(112) ZrTa2B4 surface (#71) / DFT-r2SCAN (remark: on (112), O next to Ta, H to B and Ta) / energy barrier for H2O dissociation from the molecularly adsorbed state (r²SCAN) 0.36 eV / H2O dissociation TS energy (r2SCAN) -0.759 eV
(01-18) Ti3WC4 surface (#166) / DFT-r2SCAN (remark: on (01−18), O next to Ti, H to C and Ti) / energy barrier for H2O dissociation from the molecularly adsorbed state (r²SCAN) 0.46 eV / H2O dissociation TS energy (r2SCAN) -0.204 eV
Ti4TaN4 (I4/m), (001) surface / DFT-r2SCAN (remark: on (001), O next to Ta, H to N and Ta) / energy barrier for H2O dissociation from the molecularly adsorbed state (r²SCAN) 0.57 eV / H2O dissociation TS energy (r2SCAN) -0.049 eV
WC-type CrC (P-6m2), (11-21) surface / DFT-r2SCAN (remark: on (11−21), O next to Cr, H to C and Cr) / energy barrier for H2O dissociation from the molecularly adsorbed state (r²SCAN) 0.33 eV / H2O dissociation TS energy (r2SCAN) -0.562 eV